Computed values

Crystal	Symmetry	Case	Method	Remark	Result
4H-silicon carbide	-	Sc replacing Si paired with F replacing C, 4H polytype, charge +1, spin 1/2, on the hexagonal site of C and the quasi-cubic site of Si, about Cs symmetry, nucleus: Sc with 4 C at 2.08 to 2.94 Å and 1 F at 2.12 Å, part of the defect, 3.0 Å from the atom with the most spin	PBEsol on HSE06 geometries	transition-metal guests' couplings missed their lab check	isotropic ⁴⁵Sc hyperfine coupling constant A_iso 50.2 MHz; ⁴⁵Sc dipolar hyperfine coupling constant T (A∥ = a_iso + 2T) 11.1 MHz
single Co adatom on a coherently strained Mo bilayer on a substrate of Ru(0001)	-	-	r²SCAN+rVV10	functionals disagree on its spin; the added element's arrangement is assumed	nearest-neighbor Mo distance at the saddle point of the minimum-barrier hop 2.39 angstrom; zTS − z_top(clean) for the lowest-barrier hop 1.88 angstrom; q_Bader at the saddle point of the easiest hop -0.09 e; unsigned Hirshfeld spin moment of the adatom in the transition state for the easiest hop 2.00 μB
clean Rh(111) surface	-	band of the bend of CH bonded to two C and Co (the 2nd highest in wavenumber of 6 such; one mode per cell) at the reacting site after the step CoCp(CO)2 → Co(C5H5)(CO)* + CO*, 1.0 nm² supercell	GGA-PBEsol	such values missed their lab check in r2SCAN+rVV10; the product may have lower forms	harmonic normal-mode frequency 1220 cm-1
AlH₃Cl(ads) → AlH₂Cl(ads) + H(ads) on Al/Cu-terminated θ-CuAl₂(101)	-	-	RPBE//rev-vdW-DF2	this method puts whole depositions too far uphill	surface reaction energy ΔE, each adsorbate in its own cell -0.51 eV
Na-substituted CaTiO₃ perovskite (2 Na replacing Ca, 1 O vacancy, 8-f.u. cell)	-	most favorable arrangement found, cell and ions relaxed, space group P1, referred to pseudo-cubic axes a ≤ b ≤ c	LDA	not checked against measurements; the perovskite cell's tilts and polarity may come from its cation order; the cell is polar, so this may be a frozen ferroelectric's response; includes local shifts around the defects	ionic polarization calculated from formal charges 11.7 μC cm⁻²
wurtzite aluminum nitride	P6₃mc	Re replacing Al, net spin moment: 1 μB for charge +3, 2 μB for charge +2	DD-r²SCAN	such values missed their lab check	reorganisation energy λ for q = +3, starting at the q = +2 equilibrium geometry 0.78 eV; S (q = +3, from the q = +2 geometry) 11; ħω_eff, charge state q = +3, along the +3/+2 configuration coordinate 61 meV; reorganisation energy λ for q = +2, starting at the q = +3 equilibrium geometry 0.81 eV; S (q = +2, from the q = +3 geometry) 12; ħω_eff, charge state q = +2, along the +3/+2 configuration coordinate 61 meV
beta-Ga2O3	C2/m	F on O's site next to Fe on Ga's site, charge 0, spin 2, on the O site with 3 Ga at a mean 1.91 Å and the Ga site with 6 O at a mean 2.00 Å, about C1 symmetry, nucleus: O with 3 Ga at 1.86 to 2.01 Å and 1 Fe at 2.19 Å, 2.19 Å from the atom with the most spin, mean of 2 alike	r²SCAN on HSE06 geometries	in a test radical the isotropic part was over 25% off the all-electron value	¹⁷O Fermi contact term -10.8 MHz; anisotropic ¹⁷O hyperfine coupling constant b (A∥ = a + 2b) -1.91 MHz
tetragonal SrTiO3	I4/mcm	Al on Ti's site next to a vacancy of O, charge +2, spin 1/2, on the O site with 4 Sr and 2 Ti at a mean 2.49 Å, about C1 symmetry, nucleus: O with 1 Al at 1.85 Å, 1 Ti at 1.93 Å and 3 Sr at 2.74 to 2.85 Å, 2.64 Å from the atom with the most spin, mean of 2 alike	PBEsol on HSE06 geometries	some of the distortion may be the host's own	¹⁷O Fermi contact term -0.91 MHz; anisotropic ¹⁷O hyperfine coupling constant b (A∥ = a + 2b) -5.08 MHz; ¹⁷O NQCC -1.06 MHz; site spin magnetisation (Voronoi-cell integration) 0.030 electrons
lone Sn ad-atom on W(211)	-	-	transition-state theory on r²SCAN+rVV10 with PBEsol's prefactor	this method missed its lab check on barriers; the program warned about an electronic state; the slab's magnetism may be an artefact	site-to-site jump frequency per path along the second-easiest direction at 25 °C 3.5e-15 s⁻¹; site-to-site jump frequency per path along the second-easiest direction at 100 °C 8.9e-10 s⁻¹; site-to-site jump frequency per path along the second-easiest direction at 250 °C 0.0013 s⁻¹; site-to-site jump frequency per path along the second-easiest direction at 400 °C 3.3 s⁻¹
β-Si₃N₄(0001) terminated with 6.0 NH₂ and 6.0 NH groups per nm²	-	reaction N-H* + Sn(iPr)(NMe2)3 → N-Sn(iPr)(NMe2)2* + HNMe2 (first ligand exchange), 1.50 nm² surface cell	RPBE//r²SCAN+rVV10	r2SCAN+rVV10 missed its lab check on barriers	energy barrier relative to the adsorbed reactants 1.66 eV; ΔE‡ relative to separated reactants 2.15 eV; activation barrier for the reverse reaction, starting from the adsorbed products 0.14 eV
dissociation of adsorbed RuCl₂(CO)₃ into RuCl(CO)₃* and Cl* on Al-terminated RuAl(100) bearing 1.9 CH₃CH(CH₂)CH₃ per nm²	-	1.07 nm² surface supercell	rev-vdW-DF2	this method missed its lab check on clean surfaces' barriers; it may split as it lands; no saddle was found on the path	maximum energy along the proposed reaction path, relative to the adsorbed reactant 0.01 eV
monoclinic HfO₂(001)/amorphous SiO₂ stack	-	Si atom (bonded to 4 O at 1.59 to 1.71 Å; 2.3 Å from the defect's centre; 1.5 Å into the amorphous SiO2 from the interface) at interstitial H (charge +1; 3.3 Å into the amorphous SiO2 from the interface) in a stack	PBEsol ΔSCF on HSE06 geometries	atoms' shifts narrowly missed their lab check; one small model of the interface; the frozen core made Si's shifts 12% too large in test molecules	core-level shift (CLS) of Si 2p from its mean binding energy inside the pristine (defect-free) amorphous SiO₂ 0.80 eV; initial-state part of ΔEB(Si 2p) w.r.t. the mean EB of interior sites in amorphous SiO₂ with the defect absent 1.09 eV; ΔBE(Si 2p), final-state component, w.r.t. avg. BE inside defect-free a-SiO₂ -0.29 eV
Sc/V co-doped tetragonal HfO₂ (P42/nmc) with 3.12% Sc and 3.12% V on the cation sites	-	no applied stress, one SQS realization with cell contents Hf₃₀ScVO₆₄	LDA	the same calculation in r2SCAN+rVV10 missed its lab check	ΔE relative to the polar Pca2_1 phase 38.1 meV per formula unit
AlN in the flat-layer P6_3/mmc-type hexagonal structure (planarity imposed), with Mg on 8.33% and Hf on 8.33% of cation sites	-	epitaxially strained to the (0001) plane of the wurtzite phase at 0% biaxial strain, single Al₄₀Mg₄Hf₄N₄₈ SQS	r²SCAN+rVV10	not checked against measurements	a-axis lattice constant 3.171 angstrom; cell length c 4.470 angstrom
amorphous In-Ga mixed oxide with a molar In-to-Ga ratio of 1:5	-	Ga atom (neighbours O at 1.81, 1.84, 1.85 and 1.87 Å; nearest metal Ga at 3.01 Å; 4.33 Å from the defect) at an O vacancy with one H 2.8 Å away (charge 0; as H on metal; the missing O was bonded to 1 In and 2 Ga; the metals nearest to the vacant site are Ga at 2.1 Å, In at 2.2 Å, Ga at 2.6 Å, In at 2.8 Å and Ga at 3.2 Å)	HSE06 on r²SCAN geometries	a learned potential made the glass; this form is never the stable one in HSE06	local s spin magnetization inside the PAW sphere 0.003 electrons; np↑ − np↓ within the atomic PAW sphere 0.003 electrons; nd↑ − nd↓ in the atom's PAW sphere 0.001 electrons
amorphous In-Ga mixed oxide with a molar In-to-Ga ratio of 2:1	-	O atom (bonded to 2 In and 2 Ga; 2.70 Å from the defect) at interstitial H (charge -1; as H on metal; nearest metals Ga at 1.7 Å, In at 2.2 Å, In at 2.8 Å, Ga at 2.9 Å and Ga at 3.1 Å)	HSE06 on r²SCAN geometries	such values missed their lab check; a learned potential made the glass; the structure isn't a minimum in HSE06; usually not the lowest form at this charge; the sign means little, as η is near 1	¹⁷O quadrupole coupling constant (C_Q) 3.06 MHz
nickel disilicide (NiSi₂)	Fm-3m	Pd diffusion via vacancies, on the Si sublattice, in a pair with one Si vacancy	RPBE on r²SCAN geometries	the same calculation in r2SCAN missed its lab check; a lower, disordered structure isn't counted; may not be converged with the cell's size	diffusion activation energy at constant vacancy concentration 1.61 eV
bare amorphous Al2O3	-	reacted SiMe3(NMe2) (split into C4H12NSi (on Al and O) and CH3 (on Al)), coverage 0.90 per nm²	r²SCAN on r²SCAN+rVV10 geometries	one small patch, and a learned potential made the glass; other products may be lower	change in vacuum level on adsorption (after minus before) -1.15 eV
an extra K atom in amorphous TiN	-	relaxed from the largest voids, mean over sites	r²SCAN	not checked against measurements; a learned potential made the glass; the glass settled further at some sites; an estimate, as the glass settled further at some sites	solution energy relative to bulk K 2.75 eV
H_i in a-Ga-Zn-O (Ga:Zn = 1:5)	-	-	r²SCAN	a learned potential made the glass; not checked against measurements; the RPA puts such levels lower in energy	sample-to-sample standard deviation of the transition level ε(+1/-1) between the lowest-energy sites of the respective charge states, with only the hydride counted at q = -1 0.13 eV
an O vacancy near the interface of amorphous La2O3 on amorphous HfO2	-	3.2 Å into the amorphous HfO2 from interface 2, at a site bonded to 3 Hf	HSE	one site in one model; the glass itself may hold the carrier; this method missed its lab check	(0/-1) charge transition level above the a-La₂O₃ VBM 4.04 eV; separation between the amorphous La₂O₃ conduction-band edge and the 0/-1 trap level, EC − Et 0.68 eV; (0/-1) charge transition level above the a-HfO₂ VBM 4.79 eV; separation between the amorphous HfO₂ conduction-band edge and the 0/-1 trap level, EC − Et 0.76 eV; (-1/-2) charge transition level above the a-La₂O₃ VBM 4.20 eV; separation between the amorphous La₂O₃ conduction-band edge and the -1/-2 trap level, EC − Et 0.52 eV
complex of WH₄Cl with AlH₂Cl formed when WH₃Cl₂ and AlH₃ exchange ligands in the gas phase	-	in the doublet electronic state	ωB97X-D3(BJ)	-	order of the additional hydrogen-aluminum bond between the two reacting species from Mayer analysis 0.15; sum of Hirshfeld charges on the atoms of the first reactant -0.15 e; spin density summed over the first reactant's atoms 0.96
wurtzite GaN	P63mc	Cd on Ga's site next to Mg on Ga's site, charge 0, spin 1, about Cs symmetry, nucleus: Ga with 4 N at 1.92 to 1.95 Å, 3.82 Å from the atom with the most spin, mean of 2 alike	HSE	the isotropic part lacks core polarization	gallium-69 hyperfine parameter along the principal axis of weakest coupling -15.5 MHz; gallium-69 hyperfine parameter along the principal axis of second-strongest coupling -18.6 MHz; ⁶⁹Ga A-tensor eigenvalue of largest magnitude -19.5 MHz
pristine (10-10)-oriented slab of wurtzite-phase ZnO	-	surface O atom (bonded to 3 Zn, and to Ti of the adsorbate; 1.1 Å below the adsorbate-free surface's top heavy atom; one of 3 alike) beside the adsorbed product of the step TiCl3* → TiCl2* + Cl* (earlier: TiCl4 dissociates at its bond to Cl), coverage 0.75 × 10¹⁴ cm⁻²	PBEsol ΔSCF on r²SCAN+rVV10 geometries	its lab check passed, but had no case like this; the product may have lower forms	O 1s core ionization energy (relative to the vacuum level of the surface with no adsorbate, calibrated using one experimental peak) 535.77 eV; O 1s binding energy shift relative to the substrate peak 0.16 eV